LaPt₅Al₂ [I4/mmm, #139] / HSE / stiffness matrix element C33 226.1 GPa / stiffness matrix element C44 58.89 GPa / Poisson's ratio (Voigt–Reuss–Hill average) 0.365 / vL (polycrystal) 3.989 km s⁻¹ / speed of sound (shear waves, polycrystal) 1.837 km s⁻¹ / Debye temperature from elastic constants 241.9 K